1. tetragonal NaCo2GaSe4 (sodium cobalt gallium selenide) (space group I-42m): r2SCAN computed smallest direct gap 1.42 eV
2. triclinic V5Si2O13 (space group P1): r²SCAN+U computed smallest direct gap 0.64 eV
3. CuAlSnSe4 (space group I-4): HSEsol computed smallest direct gap 1.32 eV, crystallographic density Dx 5.16 g/cm³, E_hull (compound itself excluded from the hull) 23 meV atom⁻¹
4. orthorhombic NaGaBr2Cl2 (space group Fmm2): r2SCAN computed smallest direct gap 4.70 eV